Computed values

DFT (PBE) run on NiAs-type PtPb finished: density of states N(E) averaged over approximately EF ± 0.4 eV = 0.454 states/eV per atom